crystal  symmetry  case  method  remark  result
α-cristobalite SiO₂(101) with single silanols (one OH per surface Si) at 4.9 per nm²  -  reaction O-V(NMe2)3* → O-VH(NMe2)2* + MeN=CH2 (β-hydride elimination; following O-H* + V(NMe2)4 → O-V(NMe2)3* + HNMe2; the grafted V is bonded to one O of the surface), 1.63 nm² cell  transition-state theory on ωB97M-V//r²SCAN+rVV10 with a CCSD(T) cluster correction  not checked against measurements; the products lie above the transition state; the reference surface isn't in its lowest form  log₁₀ of the first-order rate constant for crossing the barrier from the start of the path, in s⁻¹, at 100 °C -14.6; log₁₀ of the first-order rate constant for crossing the barrier from the start of the path, in s⁻¹, at 200 °C -8.8; log₁₀ of the first-order rate constant for crossing the barrier from the start of the path, in s⁻¹, at 300 °C -5.1; log₁₀ of the first-order rate constant for crossing the barrier from the start of the path, in s⁻¹, at 400 °C -2.5
tetragonal germanium oxide  -  Sr substitutional on Ge (Sr_Ge)  r2SCAN  -  Bader charge of the Sr atom in charge state -2 1.56 e
ferroelectric orthorhombic hafnium dioxide  -  complex of a F substitutional on O and a C substitutional on O (F_O–C_O), charge +2, spin 1/2, on the O site with 3 Hf at a mean 2.10 Å and the O site with 3 Hf at a mean 2.10 Å, about C1 symmetry, nucleus: C with 1 O at 1.43 Å and 4 Hf at 2.17 to 2.85 Å, part of the defect and with the most spin  HSE06  the electron may be partly the host's own  ¹³C hyperfine A-tensor eigenvalue closest to zero -21.8 MHz; ¹³C hyperfine principal value A2 (intermediate in magnitude) -26.0 MHz; ¹³C hyperfine principal value Azz (largest in magnitude) 149 MHz; core contribution to A_iso(¹³C) -64.3 MHz
InGaZnO4  P2/m  Si on Ga's site next to interstitial F, with its cations ordered, net spin 2 μB at charge +2 and 1 μB at charge +1  HSE06  the same atoms are lower as another defect; the pair isn't bound at some charges; such barriers missed their lab check, and real ones can be far lower  classical hole-capture energy barrier from the crossing of the configuration-coordinate curves, initial charge +1 0.22 eV
Cu(111) (clean surface)  -  Mo atom (in Cl2MoO; bonded to O and 2 Cl, and to 4 Cu of the surface) of the adsorbed product of the step MoO2Cl2 → MoOCl2* + O*, coverage 1.14 per nm²  r²SCAN on r²SCAN+rVV10 geometries  not fully relaxed in its magnetic state; the product may have lower forms  ground-state QTAIM charge of Mo 1.64 e; Bader charge on core-ionised Mo, counting the hole's positive charge 1.23 e; ΔN_Bader of the adsorbate (core-hole state minus ground state, overestimates charge transfer) 1.20
SiBrI3 adsorbed on Si-terminated C49-TiSi2(021) (axes a < c < b)  -  -  optB88-vdW//rev-vdW-DF2  the same calculation in rev-vdW-DF2 missed its lab check; some starts fell apart, so it may be short-lived  adsorption energy (negative values indicate binding) -0.74 eV; formation energy referenced to gas-phase HBr, SiH₄, HI and H₂ -3.56 eV
gaseous SiMe2(tBu)  -  name: (tert-butyl)dimethylsilicon  binary-encounter-Bethe (BEB) theory on Hartree-Fock orbitals with an ωB97M-V threshold  this method missed its lab check  total electron ionization (EI) cross-section maximum 20.1 Å²
Si(100)-(2×1), with one H on each dimer atom  -  etch step (*Si)2(*SiH)SiCl + Cl2(g) → (*Si)(*SiH)SiCl2 + *SiCl (Cl2 breaking the Si-Si back bond), 1.18 nm² cell  RPBE//r²SCAN+rVV10  not checked against measurements  reaction energy from the separated reactants to the product -0.83 eV
amorphous multicomponent oxide with In, Ga and Zn cations in a mole ratio of 1:1:4  -  Ga atom (with a share of the trapped electrons; neighbours O at 1.81, 1.84 and 1.87 Å; nearest metal In at 2.65 Å; 2.96 Å from the defect) at interstitial H (charge -1; as a hydroxyl; nearest metals Zn at 2.5 Å, Zn at 2.7 Å, Zn at 2.8 Å, Zn at 2.8 Å and Ga at 3.0 Å)  HSE06 on r²SCAN geometries  such values missed their lab check; a learned potential made the glass; metals trap two of the electrons, and in HSE06 such forms are almost never as stable as charge +1  ⁷¹Ga quadrupole coupling constant (C_Q) 17.3 MHz; asymmetry parameter of the nuclear quadrupole interaction 0.71
β-Si3N4(0001) with 6.0 OH and 6.0 NH per nm², after adsorbing 0.7 HCl per nm²  -  1.50 nm² cell  r²SCAN+rVV10  the starting surface has a lower form  no. of broken back bonds (whole cell) 0
α-aluminium oxide  R3̄c, no. 167  Au substitutional on Al (Au_Al), charge +1, spin 1/2, about C1 symmetry, nucleus: Al with 6 O at 1.82 to 2.02 Å, 2.86 Å from the atom with the most spin  DD-PBE0 on HSE06 geometries  -  ²⁷Al quadrupolar coupling constant -2.50 MHz; spin density integrated over the atom's Voronoi cell -0.003 electrons
In-Zn-O in the amorphous phase (In:Zn at. ratio 1:2)  -  In atom (bonded to 5 O; to 4 O without the defect; 3.92 Å from the defect) at interstitial H (charge -1; as H on metal; nearest metals Zn at 1.6 Å, In at 2.2 Å, Zn at 2.4 Å, In at 3.1 Å and Zn at 3.1 Å)  HSE06 on r²SCAN geometries  such values missed their lab check, which had only other elements; a learned potential made the glass; usually not the lowest form at this charge  C_Q (e²qQ/h) of ¹¹⁵In 158 MHz
reaction Rh(acac)(cod)* → Rh(CH3C(O)CHC(CH2)O)(cod)* + H* on Rh(111) precovered with 7.6 O per nm²  -  1.57 nm² cell, acac: acetylacetonate, cod: 1,5-cyclooctadiene  harmonic transition-state theory on optB88-vdW//rev-vdW-DF2  the same calculation in rev-vdW-DF2 missed its lab check on clean surfaces' barriers; the layer rearranges into a higher form than its reference, and a lower one may exist; the layer has a lower arrangement that the search missed; the search may have missed a lower arrangement of the layer; may be too fast, as any rise to the separated fragments isn't counted  log₁₀ of the forward rate constant kf (s⁻¹) at 200 °C 1.6; log₁₀ of the forward rate constant kf (s⁻¹) at 300 °C 3.4; log₁₀ of the forward rate constant kf (s⁻¹) at 400 °C 4.6
Al(C2H5)3 adsorbed on Al-terminated θ-CuAl2(001) precovered with 2.2 Me-amd per nm²  -  1.83 nm² cell, Me-amd: N,N'-dimethylacetamidinate  RPBE//rev-vdW-DF2  the same calculation in rev-vdW-DF2 missed its lab check on clean surfaces; the surface itself rearranges; the layer has a lower arrangement that the search missed  adsorption energy (negative values indicate binding) 1.18 eV
amorphous In-Ga-Zn oxide (In:Ga:Zn = 2:1:1)  -  O atom (bonded to 3 In and 1 Zn; 3.27 Å from the defect) at an O vacancy with one H 2.9 Å away (charge -1; as H on metal; the missing O was bonded to 2 In, 1 Ga and 1 Zn; the metals nearest to the vacant site are Ga at 1.6 Å, In at 1.9 Å, Zn at 2.3 Å, In at 2.3 Å and Zn at 3.0 Å)  r2SCAN  such values missed their lab check; a learned potential made the glass; it may ionize in a larger cell; metals trap two of the electrons, and in HSE06 such forms are almost never as stable as charge +1  oxygen-17 quadrupolar coupling C_Q 1.12 MHz; asymmetry parameter of the nuclear quadrupole interaction 0.87
Ga-Zn-O in the amorphous phase (Ga:Zn at. ratio 5:1)  -  Ga atom (bonded to 4 O; 3.94 Å from the defect) (the higher in coupling of 2 such) at an O vacancy (charge +2; the missing O was bonded to 3 Ga; nearest metals Ga at 2.1 Å, Ga at 2.6 Å, Ga at 2.7 Å, Ga at 2.9 Å and Ga at 3.8 Å)  LAK on r²SCAN geometries  such values missed their lab check; a learned potential made the glass; includes a lasting rearrangement of the glass  ⁷¹Ga quadrupole coupling constant (C_Q) 23.9 MHz
conversion of NH₂OH and Si(GeH₃)₄ to Si(GeH₃)₃(ONH₂) and GeH₄ in an aqueous medium  -  undissociated molecules at 1 mol/L in pure water, no explicit solvent  DLPNO-CCSD(T)/CBS//B3LYP-D4 plus ωB97M-V/SMD solvation  checked against only a few measurements  free-energy change ΔG from reactants to products at 25 °C -28.7 kJ/mol
the reaction CH3C(C)C(C)CH3* → CH3C(C)C(C)CH2* + H* on Al/Ru-terminated RuAl(110)  -  -  rev-vdW-DF2  this method missed its lab check  transition-state energy relative to the adsorbed reactant 0.97 eV
cubic cerium(IV) oxide  -  Ir substitutional on Ce (Ir_Ce)  G0W0 from r²SCAN + r²SCAN relaxation energies  spin-orbit coupling matters here, and is left out; less sure for a partly filled d or f shell; r2SCAN misplaces the host's 4f levels; a charge may not be stable; the host's gap may be too narrow; not converged with the cell's size; not checked against measurements  (+2/+1) thermodynamic transition level above the valence band edge 0.89 eV
N on O's site with added H near the interface of amorphous Al2O3 on ZnO(11-20)  -  2.3 Å into the ZnO from interface 1  HSE06  one site in one model; the passivant doesn't stay bonded at the defect; this method missed its lab check  isotropic N-14 hyperfine coupling constant of the atom with the largest spin density, charge state +3 35.0 MHz
OH⁻ attack on a GaF₂(H₂O)-NHGa(OH)₂(H₂O) cluster representing GaN with Ga–N bond rupture in aqueous medium  -  3 further explicit waters, etchant at 1 mol/L, hydrolysis  ωB97M-V/C-PCM//B3LYP-D4  this method missed its lab check; the change with temperature is unreliable; the metal has fewer neighbors than in many solids, so may react far more easily than its film; the metal may hold too few waters; ωB97M-V's barriers on metals are below measured ones; forms with a further bridge, which can be much lower, were left out  log10 of the per-bond transition state theory rate in s⁻¹ at 80 °C in 1 M etchant 6.3
second intermediate in the aqueous cleavage of the Ge-O bond of GeF3-OSiH3 (a cluster model of SiGe's oxide) by acid hydrolysis with H3O⁺  -  3 further explicit waters, etchant at 1 mol/L, associative path; at this point: adduct  ωB97M-V/SMD//B3LYP-D4  -  WBI of the Ge–O bond to the leaving group 0.59; IAO partial charge of the central Ge 1.84 e; q_IAO(leaving O) -0.94 e
Ga-Zn-O in the amorphous phase (Ga:Zn at. ratio 1:1)  -  Zn atom (with a share of the trapped electrons; neighbours O at 1.87, 2.13 and 2.18 Å; nearest metal Ga at 2.48 Å; 1.41 Å from the defect) at an O vacancy (charge 0; the missing O was bonded to 1 Ga and 2 Zn; nearest metals Zn at 1.4 Å, Ga at 1.7 Å, Zn at 1.9 Å, Ga at 3.1 Å and Ga at 3.4 Å)  HSE06 on r²SCAN geometries  such values missed their lab check; a learned potential made the glass  C_Q(⁶⁷Zn) -28.9 MHz; asymmetry parameter of the nuclear quadrupole interaction 0.62
reaction Ir(cod)(Cp)* → Ir(Cp)* + cod* on Ir(211) precovered with 5.5 H per nm²  -  1.82 nm² cell, cod: 1,5-cyclooctadiene  optB88-vdW//rev-vdW-DF2  the same calculation in rev-vdW-DF2 missed its lab check on clean surfaces' barriers; the barrier may be far too high, as the path may not begin at the reactant's lowest pose; DFT didn't follow the whole path  ETS − E(gas-phase reactant) -0.95 eV